Calculated properties

Task: estimate the r2SCAN+U result for As1 Co1 K1 O4 (space group P63, No. 173).
Answer: gain of a spin spiral over the lowest collinear order 0.0 meV per magnetic atom, twist of the spin spiral 0 ° per nm and angle from collinear of the spiral's nearest spins that turn 0.00 °